Computed values

hexagonal Ti (space group P6_3/mmc), Co on a lattice site / PBEsol on r2SCAN geometries / magnetic moment of Co 0.0 μB
rutile GeO2 (space group P42/mnm), Zr on Ge's site, charge 0, atom: Ge with 6 O at 1.86 to 1.92 Å, 2.9 Å from the defect / r2SCAN ΔSCF (remark: such values missed their lab check) / core-level Ge 2p binding-energy shift (relative to the perfect crystal) -0.08 eV / initial-state part of the Ge 2p shift (relative to the perfect crystal) -0.08 eV / final-state (screening) part of the Ge 2p shift (relative to the perfect crystal) 0.00 eV
wurtzite GaN (space group P6_3mc), substitutional Co on the Ga site, total magnetic moment 4 μB for q = 0 and 3 μB for q = -1 / DD-r2SCAN / transition level above valence band (0/-1) 1.68 eV / transition level below conduction band (0/-1) 2.01 eV
MoSi2 (space group I4/mmm), free-standing 0.47 nm diameter [110] nanowire, 6 atoms per repeat, as Mo2Si4 / RPBE on rescaled r2SCAN geometries (remark: partly reconstructed from the ideal cut; functionals differ widely on its moments; its moments gain little, and may vanish with more k-points) / largest atomic magnetic moment 0.00 μB
gas-phase reaction Ge(OH)3 → Ge(OH)2 + OH / ωB97M-V//PBE0-D3(BJ) (remark: not checked against measurements) / bond dissociation enthalpy at 298 K 195.0 kJ/mol / Gibbs energy of reaction at 298 K and 1 bar 157 kJ/mol / Gibbs energy of reaction at 500 K and 1 bar 131 kJ/mol / Gibbs energy of reaction at 700 K and 1 bar 105 kJ/mol
methylated amorphous SiO2 (a model of SiOCH), with 2.8 Si-CH3 and 1.4 OH per nm², (dimethylamino)dimethyl(octyl)silane adsorbed, 2.90 nm² cell, gas at 10 Pa / transition-state theory on rev-vdW-DF2//r2SCAN+rVV10 (remark: not checked against measurements; one patch of a glass that a learned potential made; the slab may have a lower form) / log10 of the equilibrium fractional coverage by the intact molecule, ignoring reactions (250 °C) -8.0
hydroxylated α-Al2O3(0001) slab bearing 15.3 bridging OH per square nanometer of surface, band of the bend of OH bonded to two Al (mixed with the bend of OH bonded to two Al and Hf; the lower in wavenumber of 2 such; 3 modes per cell) at the reacting site after the step O-H* + HfI4 → O-HfI3* + HI, simulation cell of 1.4 nm² / GGA-PBEsol (remark: not checked against measurements; the product may have lower forms; rough, from few k-points) / infrared intensity (per cell, summed over both in-plane directions) 600 km/mol
amorphous In-Ga-Zn oxide (In:Ga:Zn = 2:1:3), O atom (neighbours Zn at 1.94 Å (which has 4 O), In at 2.10 Å (6 O), In at 2.13 Å (6 O), In at 2.32 Å (6 O)), defect-free, quenched sample 1 / LAK ΔSCF on r2SCAN geometries (remark: not checked against measurements; a learned potential made the glass) / core-level O 1s binding-energy shift (relative to its element's mean in the defect-free film) -0.30 eV
cubic BAs (space group F-43m), P interstitial defect / r²SCAN / distance from the P atom to its nearest neighbour, B (charge +1) 1.76 Å / distance from the P atom to its nearest neighbour, B (charge 0) 1.79 Å / distance from the P atom to its nearest neighbour, B (charge -1) 1.85 Å
gas-phase dissociative ionization e⁻ + AlH3(NMe3) → AlH3⁺ + NMe3 + 2 e⁻ / PBE0-D3(BJ)//ωB97X-D3(BJ) (remark: not checked against measurements) / thermochemical threshold energy at 0 K 11.59 eV
the gas-phase dissociative ionization e⁻ + HfCp(OMe)2 → Hf(OMe)2 + Cp⁺ + 2 e⁻ / B2GP-PLYP-D3(BJ)//ωB97X-D3(BJ) (remark: not checked against measurements) / thermochemical threshold energy at 0 K 12.41 eV
InGaZnO4 (amorphous), Zn atom (bonded to 5 O; to 4 O without the defect; 3.47 Å from the defect) at interstitial H (charge -1; as H on metal; nearest metals Ga at 1.7 Å, Zn at 1.8 Å, Ga at 2.9 Å, Zn at 2.9 Å and Ga at 3.2 Å) / HSE06 on r2SCAN geometries (remark: such values missed their lab check; a learned potential made the glass; usually not the lowest form at this charge) / quadrupole coupling C_Q of ⁶⁷Zn 26.5 MHz
β-Ga2O3 (C2/m) with B on 4.17% of the Ga sites (1.6×10²¹ cm⁻³), periodic array of neutral dopants, site beside 4 O, at the undoped r2SCAN lattice, site symmetry m, no spin-orbit coupling / HSE06 on r2SCAN geometries (remark: not checked against measurements) / calculated band gap of the undoped host 4.149 eV
CH3C(C)CH2 on β-Mo2N(001) with both Mo and N atoms in the terminating layer / rev-vdW-DF2 / shortest bond from adsorbate C to surface Mo 2.17 Å / longest C-C bond length within the adsorbate 1.52 Å / longest C-H bond length within the adsorbate 1.11 Å
isolated Ni adatom on an unsupported 1T-HfS2 monolayer / HSE (remark: depends on the cell's size; such values missed their lab check) / transition level above valence band (0/-1) 2.28 eV / transition level below conduction band (0/-1) -0.10 eV / transition level relative to the vacuum level (0/-1) -4.78 eV
In-Ga-Zn oxide (amorphous, 1:2:1 metal atomic ratio), In atom (bonded to 5 O; 3.55 Å from the defect) at an O vacancy holding two H (charge +2; as one H on metal and a hydroxyl; the missing O was bonded to 1 In, 2 Ga and 1 Zn; nearest metals Ga at 1.7 Å, Ga at 2.2 Å, In at 2.4 Å, Zn at 2.5 Å and Zn at 3.6 Å) / r²SCAN (remark: such values missed their lab check, which had only other elements; a learned potential made the glass) / quadrupole coupling C_Q of ¹¹⁵In 233 MHz / field-gradient asymmetry η 0.43
LuNiPb (space group P-62m), r2SCAN structure / r2SCAN + spin-orbit coupling / mean Fermi velocity 4.72 ×10⁵ m/s
diamond cubic Si (space group Fd-3m), As on Si's site next to B on Si's site, charge 0, C3v symmetry / HSE06 at r2SCAN's lattice / mean distance from B to 3 Si neighbours (for the defect's B, 64-site cell, one k-point) 2.099 Å
wurtzite AlN with La on 8.33% of the cation sites, with the dopants confined to every second basal plane, stress-free, Al44La4N48 cell, single domain / r²SCAN (remark: not checked against measurements) / elastic constant C11 338 GPa / elastic constant C12 131 GPa / elastic constant C13 101 GPa / elastic constant C33 360 GPa / elastic constant C44 95 GPa
t-ZrO2:Mg (P42/nmc) with 3.12% Mg on the cation sublattice and 1.56% charge-compensating V_O on the O sublattice, polar-phase (111) in-plane lattice, ε∥ = -2%, this phase in its lowest-energy epitaxial orientation, single quasirandom Zr31MgO63 supercell / r2SCAN+rVV10 / density 6.020 g/cm³ / effective polar phonon frequency 210 cm-1
hydrogen-terminated Ge(001)-2×1 surface, reaction GaCl3(g) + H* → GaCl2* + HCl(g) (exchange with a surface group; the two bonds swap partners) at a surface Ge atom, surface supercell of 2.56 nm² / transition-state theory on ωB97M-V//r2SCAN+rVV10 with a CCSD(T) cluster correction (remark: not checked against measurements; a lower path may exist) / log10 of the rate of crossing the barrier in s⁻¹ (from the gas at 1 Torr, per free site, 300 °C) -3.0 / log10 of the rate of crossing the barrier in s⁻¹ (from the gas at 1 Torr, per free site, 400 °C) -2.2 / log10 of the rate of crossing the barrier in s⁻¹ (from the gas at 1 Torr, per free site, 500 °C) -1.6 / log10 of the rate constant of crossing the barrier in s⁻¹ (from the adsorbed state, 300 °C) 1.6 / log10 of the rate constant of crossing the barrier in s⁻¹ (from the adsorbed state, 400 °C) 3.4 / log10 of the rate constant of crossing the barrier in s⁻¹ (from the adsorbed state, 500 °C) 4.7
two-atom system of uncharged O and Re in free space, lowest state found, E(AB) − E(A) − E(B) / scalar-relativistic ωB97M-V (remark: not checked against measurements; lacks spin-orbit coupling, which matters here) / interaction energy (0.8 Å apart) 145.8 eV / interaction energy (0.9 Å apart) 81.27 eV / interaction energy (1 Å apart) 44.68 eV / interaction energy (1.1 Å apart) 22.80 eV / interaction energy (1.2 Å apart) 9.690 eV / interaction energy (1.3 Å apart) 2.042 eV
fluorine substituting for oxygen in amorphous indium gallium zinc oxide (In:Ga:Zn = 5:1:6), O site, original bond lengths 1.90 Å (Ga), 1.97 Å (Zn), 2.11 Å (In), 2.12 Å (Zn) / r²SCAN (remark: a learned potential made the glass; not checked against measurements; one site in one model) / reaction energy of filling the O vacancy (negative if favourable) (from ½F2, charge 0 when empty and +1 when filled, Fermi level at the conduction band minimum) -5.03 eV / reaction energy of filling the O vacancy (negative if favourable) (from ½F2, charge +2 when empty and +1 when filled, Fermi level at the conduction band minimum) -4.17 eV
m-HfO2, substitutional Fe on the Hf site, total magnetic moment 6 μB for q = +2 and 5 μB for q = +1 / r²SCAN (remark: the same atoms are lower as another defect; the spin is unsure; one charge would lose its carrier to a band) / mass-weighted displacement ΔQ between the charge states (+2/+1) 2.39 amu^½ Å / largest displacement of an atom between the charge states (+2/+1) 0.14 Å